According to SCAN, ZrGeO4 (zirconium germanate) (space group P321) (under 0.5 GPa pressure) (remark: doubtful) has a harmonic mean of the directional hole effective masses of 6.176 m_e.